Calculated properties

Within HSE06 on r2SCAN geometries, an added Rh atom in a-TeO₂ (charge state q = 0, lowest-energy site per supercell, averaged over supercells) (remark: not checked against measurements; a learned potential made the glass) is found to have a solution energy relative to a free Rh atom of -3.35 eV. a single Ni impurity atom in fluorosilicate glass (FSG) (SiOF) with 7% F (charge q = -1, EF − E_VBM = Eg/2, mean of the per-cell minimum-energy sites) was studied in r2SCAN (remark: not checked against measurements; the glass is a bond-switching model), where its E_sol vs. bulk Ni equals 4.77 eV and its solution energy relative to a free Ni atom equals 0.18 eV. Within RPBE on r2SCAN geometries, vanadium incorporated on the Ta sublattice in ditantalum nitride (Ta₂N) (space group P3̄1m, no. 162) (remark: not checked against measurements) is found to have a dissolution energy of V with elemental bulk V and Ta as reference states of 0.17 eV. An O interstitial defect in cobalt disilicide (CoSi₂) (space group Fm3̄m, no. 225) (lowest-energy site, O referenced to H₂O with H₂ as by-product) was studied in PBEsol on rescaled r2SCAN geometries (remark: not checked against measurements), where its solution energy E_sol excluding zero-point energy equals 1.64 eV and its energy of dissolution (r2SCAN ZPVE included) equals 1.41 eV.